Ti5Si3 (space group P63/mcm), H diffusing interstitially, at the top of the highest barrier on the 3D diffusion pathway, 2 Si and 4 Ti neighboring H | r2SCAN meta-GGA | energy ħω of the lower of the two H modes transverse to the diffusion path (frozen lattice): 77 meV | upper local-mode energy ħω_⊥ of hydrogen transverse to the path (frozen host): 174 meV